Simulation summary

alpha-quartz silica, P-for-Si substitution neighboring a B-for-Si substitution, charge -1, spin 1/2, about C1 symmetry, nucleus: O with 1 Si at 1.60 Å and 1 P at 1.75 Å, 1.75 Å from the atom with the most spin
functional: HSE06
remark: this charge is never the stable one
oxygen-17 hyperfine interaction tensor eigenvalue closest to zero: -158 MHz
intermediate-magnitude principal value of the ¹⁷O hyperfine tensor: -160 MHz
¹⁷O principal hyperfine coupling constant (largest in magnitude): -242 MHz
core spin-polarisation contribution to A_iso(¹⁷O): 20.1 MHz

polar orthorhombic hafnium oxide (Pca21), C-for-O substitution, charge +1, spin 1/2, on the O site with 4 Hf at a mean 2.18 Å, about C1 symmetry, nucleus: O with 1 C at 1.44 Å and 4 Hf at 2.13 to 2.74 Å, 1.44 Å from the atom with the most spin
functional: HSE06
remark: the electron may be partly the host's own
oxygen-17 hyperfine interaction tensor eigenvalue closest to zero: 5.24 MHz
intermediate-magnitude principal value of the ¹⁷O hyperfine tensor: 7.36 MHz
¹⁷O principal hyperfine coupling constant (largest in magnitude): -48.3 MHz
core spin-polarisation contribution to A_iso(¹⁷O): 13.9 MHz

theta-Al2O3 (C2/m), vacancy of Al next to a vacancy of O, charge 0, spin 1/2, on the Al site with 4 O at a mean 1.77 Å and the O site with 3 Al at a mean 1.83 Å, about Cs symmetry, nucleus: O with 2 Al at 1.89 Å, with the most spin
functional: HSE06
oxygen-17 hyperfine interaction tensor eigenvalue closest to zero: 83.2 MHz
intermediate-magnitude principal value of the ¹⁷O hyperfine tensor: 84.3 MHz
¹⁷O principal hyperfine coupling constant (largest in magnitude): -316 MHz
core spin-polarisation contribution to A_iso(¹⁷O): 112 MHz